- capacitor at V = 0 (film: wurtzite Zn0.67Mg0.33O (0001), both electrodes: CoSi2 (111) with Si termination), 8 cation planes thick, ordered alloy with zigzag chains of the rarer cation, fluorite-type CoSi2 strained to fit the film, single domain, at the interface that the polarization points away from: r2SCAN+rVV10 (remark: not checked against measurements; an electrode reconstructed; an interface reacted) O(film)–Si(electrode) contacts per unit interface area 9.8 per nm², closest O(film)···Si(electrode) contact 1.68 Å, average contact length d_avg from oxygen in the film to silicon in the electrode 1.74 Å, O(film)–Co(electrode) contacts per unit interface area 1.2 per nm², closest O(film)···Co(electrode) contact 2.08 Å, average contact length d_avg from oxygen in the film to cobalt in the electrode 2.08 Å